Computed values

AlN (aluminium nitride) (space group P6_3mc, hexagonal), WZ, [0001] compression, other σij = 0 by r2SCAN -> Al-N bond length (most elongated or least shortened bond) under a compressive strain of 8.6% 1.877 Å, Al-N bond length (most elongated or least shortened bond) under a compressive strain of 9% 1.878 Å, Al-N bond length (most elongated or least shortened bond) under a compressive strain of 9.5% 1.878 Å, Al-N bond length (most elongated or least shortened bond) under a compressive strain of 10% 1.878 Å
GaN (space group P63mc), ordered alloy with Al on 1 of 2 Ga sites, wurtzite structure, neutral GaAlN2 cell of symmetry P3m1, Al fills whole (0001) planes, in shear on (10-10) along [-12-10], other stresses relaxed by r2SCAN -> length of the most stretched Al–N bond at 17.5% shear strain 1.946 Å, length of the most stretched Al–N bond at 21% shear strain 1.954 Å, length of the most stretched Al–N bond at 24.5% shear strain 1.960 Å, length of the most stretched Al–N bond at 28% shear strain 1.965 Å, length of the most stretched Al–N bond at 31.5% shear strain 1.968 Å